1. CHC(C)O(ads) → CC(C)O(ads) + H(ads) on the Mo(111) surface: r2SCAN+rVV10//rev-vdW-DF2 (remark: not checked against measurements) ΔE_rxn (species adsorbed separately) 0.30 eV
2. the reaction RuOF4* + Zn* → RuOF3* + ZnF* on Ru(0001): RPBE//rev-vdW-DF2 (remark: this method puts whole depositions too far uphill) ΔE_rxn (species adsorbed separately) -1.02 eV